Task: estimate the hybrid DFT (HSE06) result for Mo2BSn (P6_3/mmc) (remark: doubtful: it includes the strain energy of another functional's geometry).
Answer: E_f -0.11 eV/atom

Task: estimate the r2SCAN+SOC result for LaPd2B2C (I4/mmm).
Answer: E_f -0.60 eV/atom